## Al2BaIr [Cmcm, #63]
r²SCAN results
ρ_calc: 6.64 g/cc
decomposition energy (negative if stable): -14 meV per atom
cohesive energy (E_coh): 4.77 eV per atom
electronic density of states at the Fermi level N(E_F): 0.40 per eV per atom

## BeLi4O3 [P-1, #2]
r²SCAN results
ρ_calc: 2.13 g/cc
decomposition energy (negative if stable): 5 meV per atom
cohesive energy (E_coh): 4.56 eV per atom

## C3MgN2Si4 [I-4m2, #119]
r2SCAN+rVV10 results
ρ_calc: 3.21 g/cc
decomposition energy (negative if stable): 73 meV per atom
cohesive energy (E_coh): 6.07 eV per atom

## RbAt (rubidium astatide) [Pm-3m, #221]
r2SCAN+rVV10 results
ρ_calc: 5.46 g/cc

## Ni2SiZn [Fm-3m, #225]
r²SCAN results
ρ_calc: 7.87 g/cc
decomposition energy (negative if stable): 59 meV per atom
cohesive energy (E_coh): 4.23 eV per atom
electronic density of states at the Fermi level N(E_F): 0.40 per eV per atom

## Nb3Si4Zr2 [P2_1/c, #14]
r²SCAN results
ρ_calc: 6.34 g/cc
decomposition energy (negative if stable): -87 meV per atom
cohesive energy (E_coh): 6.41 eV per atom
electronic density of states at the Fermi level N(E_F): 0.32 per eV per atom

## Pd3ScY2 [Cmcm, #63]
r²SCAN results
ρ_calc: 7.14 g/cc
decomposition energy (negative if stable): 17 meV per atom
cohesive energy (E_coh): 4.99 eV per atom
electronic density of states at the Fermi level N(E_F): 0.70 per eV per atom

## Ba3Ca2CuV3O13 [P63/m]
r²SCAN results
ρ_calc: 4.40 g/cc
decomposition energy (negative if stable): 57 meV per atom
cohesive energy (E_coh): 5.85 eV per atom

## Ag8Cl48CuRb15Tb8 [R3m, #160]
r2SCAN+rVV10 results
ρ_calc: 3.63 g/cc
decomposition energy (negative if stable): 43 meV per atom

## Rb2Cu3AlS4 [Ibam]
r2SCAN+rVV10 results
ρ_calc: 4.26 g/cc
decomposition energy (negative if stable): 5 meV per atom
cohesive energy (E_coh): 3.97 eV per atom

## Ac2O3 [P-3m1]
r2SCAN+rVV10 results
ρ_calc: 9.19 g/cc
decomposition energy (negative if stable): -474 meV per atom
cohesive energy (E_coh): 6.88 eV per atom
experimental value: density = 9.19 g/cm³ (hexagonal, 293 K)

## Sc2SiS [Cmcm]
r²SCAN results
ρ_calc: 3.48 g/cc
decomposition energy (negative if stable): 0 meV per atom
cohesive energy (E_coh): 5.42 eV per atom
electronic density of states at the Fermi level N(E_F): 0.44 per eV per atom

## KBaBiWO6 [P21/m]
r²SCAN results
ρ_calc: 6.99 g/cc
decomposition energy (negative if stable): 17 meV per atom
cohesive energy (E_coh): 5.34 eV per atom

## CaNa12O7 [R-3, #148]
r2SCAN+rVV10 results
ρ_calc: 2.42 g/cc
decomposition energy (negative if stable): 127 meV per atom
cohesive energy (E_coh): 3.23 eV per atom

## AgNa2Te6Y3 [C2/m, #12]
r2SCAN+rVV10 results
ρ_calc: 5.43 g/cc
decomposition energy (negative if stable): 28 meV per atom
cohesive energy (E_coh): 4.18 eV per atom

## LaPdSc [Amm2, #38]
r²SCAN results
ρ_calc: 6.41 g/cc
decomposition energy (negative if stable): 96 meV per atom
cohesive energy (E_coh): 4.55 eV per atom
electronic density of states at the Fermi level N(E_F): 0.75 per eV per atom

## As2AuTbZn [P3m1, #156]
r²SCAN results
ρ_calc: 9.04 g/cc
electronic density of states at the Fermi level N(E_F): 0.003 per eV per atom

## gamma-dicalcium silicate [Pnma, #62]
r²SCAN results
ρ_calc: 2.98 g/cc
decomposition energy (negative if stable): -24 meV per atom
cohesive energy (E_coh): 6.21 eV per atom
experimental value: density = 2.97 g/cm³ (γ (olivine structure), 293 K)

## CoOsP [Pnma, #62]
r²SCAN results
ρ_calc: 12.02 g/cc
cohesive energy (E_coh): 5.54 eV per atom
electronic density of states at the Fermi level N(E_F): 0.14 per eV per atom

## BCSc [P6_3/mmc, #194]
r²SCAN results
ρ_calc: 4.20 g/cc
decomposition energy (negative if stable): 47 meV per atom
cohesive energy (E_coh): 6.60 eV per atom
electronic density of states at the Fermi level N(E_F): 0.12 per eV per atom

## AsSnV3W13 [Amm2, #38]
r²SCAN results
ρ_calc: 15.58 g/cc
decomposition energy (negative if stable): 83 meV per atom
cohesive energy (E_coh): 6.91 eV per atom
electronic density of states at the Fermi level N(E_F): 0.47 per eV per atom

## Fe5O21Sr9W [Cm, #8]
r2SCAN+U results
ρ_calc: 5.69 g/cc
decomposition energy (negative if stable): 7 meV per atom
electronic density of states at the Fermi level N(E_F): 0.05 per eV per atom

## HgS (mercury sulfide) [Pnma, #62]
rev-vdW-DF2 results
ρ_calc: 7.69 g/cc
decomposition energy (negative if stable): 27 meV per atom
experimental value: HgS (phase not stated): density = 8.1 g/cm³ (given as specific gravity)

## CsLa4As2Te3 [R-3m]
r²SCAN results
ρ_calc: 5.69 g/cc
decomposition energy (negative if stable): 32 meV per atom
cohesive energy (E_coh): 4.71 eV per atom
electronic density of states at the Fermi level N(E_F): 0.30 per eV per atom

## C3Sb2Ta4 [P-3m1, #164]
r2SCAN+rVV10 results
ρ_calc: 11.87 g/cc
cohesive energy (E_coh): 7.39 eV per atom
electronic density of states at the Fermi level N(E_F): 0.404 per eV per atom

## Ag4Ti5 [P4/nmm, #129]
r²SCAN results
ρ_calc: 7.23 g/cc
decomposition energy (negative if stable): 0 meV per atom
cohesive energy (E_coh): 3.93 eV per atom
electronic density of states at the Fermi level N(E_F): 0.48 per eV per atom

## AlFO3Sr2 [P4/nmm, #129]
r2SCAN+rVV10 results
ρ_calc: 4.93 g/cc
decomposition energy (negative if stable): 9 meV per atom
cohesive energy (E_coh): 5.92 eV per atom

## Be4Li7Mo9N36Si14 [Cm, #8]
r2SCAN+rVV10 results
ρ_calc: 4.65 g/cc
decomposition energy (negative if stable): 4 meV per atom
cohesive energy (E_coh): 5.77 eV per atom
electronic density of states at the Fermi level N(E_F): 0.05 per eV per atom

## Cd7Te6S [R3m]
r²SCAN results
ρ_calc: 5.57 g/cc
decomposition energy (negative if stable): 24 meV per atom
cohesive energy (E_coh): 2.30 eV per atom

## Ag2Te (silver telluride) [Fd-3m, #227]
r2SCAN+rVV10 results
ρ_calc: 7.61 g/cc
decomposition energy (negative if stable): 163 meV per atom
cohesive energy (E_coh): 2.85 eV per atom
electronic density of states at the Fermi level N(E_F): 0.16 per eV per atom
experimental value: Ag2Te (P21/c): cohesive energy = 2.82 eV per atom (heats of formation); Ag2Te (hessite, P21/c): density = 8.5 g/cm³

## As3Ga7O18 [P2_1/c, #14]
r2SCAN+rVV10 results
ρ_calc: 6.25 g/cc
decomposition energy (negative if stable): 19 meV per atom
cohesive energy (E_coh): 4.76 eV per atom

## 2H-SiC [P63mc]
r2SCAN+rVV10 results
ρ_calc: 3.23 g/cc
decomposition energy (negative if stable): -319 meV per atom
cohesive energy (E_coh): 6.58 eV per atom
experimental value: density = 3.2 g/cm³ (2H wurtzite, single crystal, X-ray density, X-ray diffraction); SiC (phase not stated): cohesive energy = 1190 kJ/mol